Simulation summary

* tetragonal CdAgPS4 (I-4, #82): HSE06 calculated energy band gap 3.2 eV
* monoclinic Sn2SiSe4 (Pc, #7): G0W0 with spin-orbit coupling calculated energy band gap 1.9 eV
* cubic MgLiGe (F-43m, #216): r2SCAN calculated energy band gap 0.0 eV
* Na2BaSnS4 (I-42d): HSE06 calculated energy band gap 2.9 eV; vs measured: band gap 3.27 eV (tetragonal, single crystal)